Computed values

formula	space group	case	theory	remark	result
Mn₂FeO₆	-	ultrathin sheet	HSE06	not the ground state	largest on-site spin moment 3.037 μ_B
rosiaite (PbSb₂O₆)	-	-	GLLB-SC	-	electron band mass 0.46 m_0
AgAlCl4	P-42c	-	PBEsol	-	hole effective mass (harmonic mean over directions) 1.603 m_0; Hill shear modulus 2.56 GPa; VRH Young's modulus 6.94 GPa; second-order elastic constant C11 10.23 GPa; second-order elastic constant C12 4.48 GPa
LiAuSb	P4/nmm, #129	-1% isotropic strain within the (100) plane	SCAN	-	DOS within ~0.2 eV of E_F 0.479 states/eV per atom